## VIrSi2 (Pmc21), -2% biaxial strain in the (001) plane
PET-MAD-S 1.6 (machine-learned potential) results
total energy per atom referenced to zero strain: 5.908 meV/atom
average in-plane normal stress (+ tensile, − compressive): -2.977 GPa

## Ge1 Hf1 O4 (Cmmm, #65), [001] axis strained uniaxially by -1.6%
SevenNet-l3i5 (machine-learned potential) results
remark: without LO-TO splitting
highest Γ-point phonon frequency: 760 cm-1

## chalcopyrite magnesium silicon nitride, 7.5 GPa
HSE06@PBE results
calculated band gap: 4.82 eV
lab value: MgSiN2 (Pna21) at ambient pressure: band gap 5.6 eV (X-ray emission and absorption)

## zirconium diselenide, isolated sheet
HSE06@PBE results
valence band maximum below the vacuum level: 6.05 eV

## ordered In0.75Ga0.25 (Cmmm, #65), -4.5% biaxial strain parallel to (100)
LDA results
mean density of states in a window of roughly ±0.2 eV centred on EF: 0.458 states/eV per atom
mean Fermi velocity ⟨vF⟩: 10.80 10⁵ m/s

## RbLiPb2Cl6 (P4/mmm), at 3 GPa
GGA-PBE results
unit-cell edge length a: 5.458 Å
c-axis lattice parameter: 11.01 Å
density ρ: 3.641 g cm⁻³
mean nearest-neighbour (NN) spacing: 2.939 Å

## SrTiO3 (P4mm), +1.6% biaxial strain in the (001) plane
GGA-PBEsol results
unit-cell edge length a: 3.951 Å
c-axis lattice parameter: 3.857 Å
density ρ: 5.060 g cm⁻³
mean nearest-neighbour (NN) spacing: 2.105 Å
distance from strontium to the furthest atom in its first coordination sphere: 2.794 Å
ε⊥ (normal to the (001) plane): -1.183 %
lab value: unstrained SrTiO3 (Pm-3m): density 5.13 g/cm³ (synthetic)

## WMoAgAl5 intermetallic (P4/mmm, #123)
LDA results
elastic constant C33: 298.6 GPa
elastic constant C44: 95.10 GPa
VRH Poisson's ratio: 0.252
polycrystalline longitudinal elastic wave velocity vl: 6.308 km/s
polycrystalline transverse sound velocity: 3.635 km/s
θD from elastic constants: 487.8 K

## MnCo8Ni (P3m1)
PET-OMat-S (machine-learned potential) results
modulus of rigidity (Hill average): 97.99 GPa
Hill-averaged Young's modulus: 235.7 GPa
elastic constant C11: 281.5 GPa
elastic constant C12: 84.64 GPa
elastic constant C13: 40.39 GPa
elastic constant C33: 295.2 GPa

## lanthanum tantalum oxide (LaTa3O9) (C2/m, #12)
GGA-PBEsol results
remark: doubtful
electron effective mass m*: 0.46 mₑ

## Tl2AuCuO2 (C2/m)
B3LYP results
calculated band gap: 1.98 eV

## ordered W0.375Mo0.625N (C2/m, #12), [001] axis strained uniaxially by -2%
r²SCAN results
remark: doubtful: the cell may not be fully relaxed
unit-cell edge length a: 12.45 Å
lattice constant b: 2.855 Å
density ρ: 11.98 g cm⁻³
mean nearest-neighbour (NN) spacing: 2.157 Å
shortest center-to-vertex distance in the W coordination polyhedron: 2.154 Å
distance from tungsten to the furthest atom in its first coordination sphere: 2.179 Å